[HSE06 hybrid DFT] Hf8FeCoZn2 (space group I4/mmm) (remark: doubtful: the cells may be in different spin or electronic states, so their differences needn't come from the stated change): enthalpy of mixing ΔH_mix from the P4/mmm end members Hf₄FeZn and Hf₄CoZn = -16.93 meV atom⁻¹